DFT results

pyrochlore Zr2La2O7 by HISS => computed largest energy gap near the Fermi level 6.519 eV, computed electronic gap between occupied and empty levels 6.519 eV
HfPb4Ba2O8 (space group I4/mmm) by r²SCAN+rVV10 (remark: doubtful: it includes the strain energy of another functional's geometry) => ΔE_mix vs. Fm-3m Ba6HfO8 and Fm-3m Pb6HfO8 -12.97 meV/atom
Al5NiFe4 (space group P4/mmm), Pt-for-Ni substitution (PtNi), 1 of 4 replaced by GGA-PBEsol => unit-cell edge length a 2.865 angstrom, lattice parameter c 14.21 angstrom, mean distance between the dopant and its 8 nearest neighbours 2.562 angstrom, volume change per atom 1.152 %
ZrGeO4 (space group I41/a), Sn substituting for Ge, 1 in 4 by DD-r²SCANH => computed largest energy gap near the Fermi level 6.655 eV, computed electronic gap between occupied and empty levels 6.655 eV
Bi3Pd4 (101) surface (space group I4/mmm), 10.4 Å thick film by GGA-PBEsol => mean nearest-neighbour distance 2.806 angstrom, distance between the top and bottom atomic planes of the slab 8.915 angstrom, separation of the closest pair of atoms 2.726 angstrom
Al3CuRuCo (space group I4/mmm) by AM05 => computed electronic band gap 0.00 eV
Mo2VCsO8 (10-10) surface (space group P-3m1), 14.7 Å thick film by v2-sregTM => maximum local spin moment 1.637 Bohr magnetons
Rh2CaB2 (010) surface (space group Fddd), 6.9 Å thick film by HSE (remark: doubtful: it includes the strain energy of another functional's geometry) => E_surf 1.85 J/m2
Al5MoNbTi (space group P4/mmm) by GGA-PBEsol => N(E) within ~0.4 eV of E_F 0.623 states/eV per atom
SnRh6Mg5 (space group Cmmm) by rMS-RPBEl => N(E) within ~0.4 eV of E_F 0.445 states/eV per atom
Sn2Al3RhY3 (10-10) surface (space group P-62m), 18.6 Å thick film by r²SCAN => E_surf 1.05 J/m2
Ir2RhTe6 (space group C2/m), Sb-for-Ir substitution (SbIr), 1 of 12 replaced by r²SCAN+SOC => N(E) within ~0.4 eV of E_F 0.320 states/eV per atom
1T-TiTe2, Zn-for-Ti substitution (ZnTi), 1 of 9 replaced by optB88-vdW => N(E) within ~0.4 eV of E_F 0.532 states/eV per atom
Sn3La5O (space group P6_3/mcm), Si-for-Sn substitution (SiSn), 1 of 12 replaced by HSE => N(E) within ~0.4 eV of E_F 0.408 states/eV per atom
AlAuLu (space group P31m), Hf-for-Lu substitution (HfLu), 1 of 9 replaced by BEEF-vdW => N(E) within ~0.4 eV of E_F 0.471 states/eV per atom
PtTe (space group R-3m), Mo-for-Pt substitution (MoPt), 1 of 14 replaced by DFT-LDA (remark: doubtful: it includes the strain energy of another functional's geometry) => substitution energy 0.92 eV
AuPt2Fe (11-20) surface (space group R-3m), 5.5 Å thick film by GGA-PBEsol => work function 5.07 eV
Ga3InZn (space group P1), Ag-for-Zn substitution (AgZn), 1 of 5 replaced by PET-OMAD-S (machine-learned potential) => substitution energy -0.04 eV
CoCrFeO4 (space group Imma), neutral Co-on-Cr antisite, 28-atom cell, from the pure elements by HSE (remark: not the ground state; doubtful: it includes the strain energy of another functional's geometry) => energy of formation 3.07 eV
ordered Si0.5Ge0.25Sn0.25 (space group P-4m2), Sb-for-Sn substitution (SbSn), 1 of 8 replaced by GGA-PBEsol => unit-cell edge length a 4.078 angstrom, lattice parameter c 5.792 angstrom, mean distance between the dopant and its 4 nearest neighbours 2.598 angstrom, volume change per atom 0.259 %
NiS6F2 (space group C2/m) by B3LYP => computed largest energy gap near the Fermi level 2.914 eV, computed electronic gap between occupied and empty levels 2.914 eV
W3MoS5Te3 (space group P3m1), neutral Mo-on-W antisite (site 2 of 3), 36-atom cell by HISS => computed electronic gap between occupied and empty levels 0.040 eV
Ta4WMo, (110) film, about 9 Å thick, with Cr for the outermost W by HSE (remark: doubtful) => maximum local spin moment 3.169 Bohr magnetons
Cu3Au-type Pt3Mg (311) surface, 10.6 Å thick film by HSE => computed electronic band gap 0.00 eV
rock-salt InN (space group Fm-3m), neutral interstitial Co (Co_i), 32-atom cell, chemical potentials of the pure elements by GGA-PBEsol => energy of formation 3.81 eV
Hf2PbBaO6 (space group Imm2), S-for-O substitution (SO) (site 1 of 3), 1 of 18 replaced by GGA-PBEsol => unit-cell edge length a 5.870 angstrom, b-axis length 8.523 angstrom, lattice parameter c 5.838 angstrom, mean distance between the dopant and its 2 nearest neighbours 2.433 angstrom, volume change per atom 2.263 %
Zn5Cu4Pd (space group P4/mmm) by r²SCAN => N(E) within ~0.2 eV of E_F 0.278 states/eV per atom
La8PtGe5 (space group I-4), Al substituting for Ge (site 2 of 2), 1 in 10 by PET-OMAD-S (machine-learned potential) => substitution energy 1.53 eV
RuCo6Zn (space group P4/mmm) by PBEsol+DMFT => largest paramagnetic-state d-shell local moment at long times 0.795 Bohr magnetons, largest equal-time local magnetic moment of any d shell 1.561 Bohr magnetons, quasiparticle mass enhancement 1.917
IrRb4O4 (100) surface (space group I4/m), 4.1 Å thick film by HISS (remark: not the ground state) => maximum local spin moment 1.501 Bohr magnetons
LaSeF (space group P63/mmc) by GGA-PBEsol => average volume per atom 20.5 Å3/atom
Ag2Al (space group C2/c), (001) surface, 11.5 Å film by HSE => N(E) within ~0.2 eV of E_F 0.250 states/eV per atom